Calculated properties

DFT (r2SCAN) predicts that a neutral vanadium vacancy defect in orthorhombic NbTaV₂O₈ (Immm) (36 atoms per supercell, pure elements as reference) (remark: doubtful: the run may have ended in a false, metastable or unconverged electronic or spin state) has a ΔE_f of 4.40 eV.

hybrid DFT (HSE06) predicts that a neutral Ga vacancy (next to 4 Al and 8 Ga) in Ga6AlSn (P4/mmm) (32-atom cell, from the pure elements) (remark: doubtful: it includes the strain energy of another functional's geometry) has a ΔE_f of 0.03 eV.

hybrid DFT (HSE06) predicts that a neutral chlorine vacancy defect in tetragonal Bi₂TmO₄Cl (P4/mmm) (32 atoms per supercell, pure elements as reference) (remark: doubtful: it includes the strain energy of another functional's geometry) has a ΔE_f of 8.54 eV.

DFT-PBEsol gives a neutral zinc vacancy defect (site 3 of 4) in monoclinic Zn₈RhMg₃ (Cm) (36 atoms per supercell, pure elements as reference) (remark: doubtful: a label or description may not fit the structure that was computed) a ΔE_f of 0.35 eV.

PET-OMat-S (machine-learned potential) predicts that a neutral zirconium vacancy defect in rhombohedral Ni₃VZr₂ (R-3m) (24 atoms per supercell, pure elements as reference) has a ΔE_f of 2.04 eV.

revTPSS gives a neutral gallium interstitial in monoclinic Al₂GaP₂As (Cm) (36 atoms per supercell, pure elements as reference) (remark: doubtful: it includes the strain energy of another functional's geometry) a ΔE_f of 3.18 eV.

r2SCAN+rVV10 predicts that a neutral fluorine vacancy defect (site 1 of 2) in triclinic NbS₂F₂ (P-1) (30 atoms per supercell, pure elements as reference) has a ΔE_f of 5.14 eV.

hybrid DFT (HSE06) gives a neutral platinum vacancy defect in tetragonal AlPtMo₆ (P-4m2) (32 atoms per supercell, pure elements as reference) (remark: doubtful: it includes the strain energy of another functional's geometry) a ΔE_f of 3.87 eV.